{"compound": "GaSb (F-43m) with Sn replacing 3.12% of the Ga atoms (5.5×10²⁰ cm⁻³)", "system": "ordered doping with neutral centers, lattice parameters constrained to undoped r2SCAN+rVV10 values, excluding spin-orbit coupling", "method": "TASK on r²SCAN geometries", "remark": "not checked against measurements", "conduction band energy at the L point with respect to the CBM in the pristine host [eV]": 0.225, "change from undoped to doped in the band-edge-referenced energy of the L conduction valley [eV]": -0.020, "energy above the CBM of the electron valley 0.81 of the way from the zone center to X, without doping [eV]": 0.684, "Δ(E_valley − Ec), doped minus undoped, for the CB valley at 0.81 of Γ→X [eV]": -0.023}